{"formula": "the gas-phase protolysis B(CH3)3 + PH3 → CH3B(CH3)PH2 + CH4", "xc": "ωB97X-D3(BJ)", "new B–P bond length in the first product [Å]": 1.90, "B-P Mayer BO (bond formed, product 1)": 1.20, "partial atomic charge (Hirshfeld) on B in product 1 [e]": 0.13, "H-C distance (new bond, second product) [Å]": 1.10, "second-product Mayer bond order for the newly created H–C bond": 1.00}